Computed values

BiAlTeCl₄ (space group I4̄)
functional: r2SCAN meta-GGA
n (E ⊥ c): 1.993
refractive index for light polarized along the c axis: 1.976